{"formula": "C-for-Si substitution in the near-interface region of SiO2 on polar-oriented 4H-SiC", "case": "5.2 Å from the C-face 4H-SiC (000-1) interface (interface 2) into the amorphous SiO2, bonded to 4 O", "xc": "TASK", "remark": "one site in one model; shallow levels aren't counted", "charge state stable throughout the bandgap of 4H-SiC [e]": 0.00}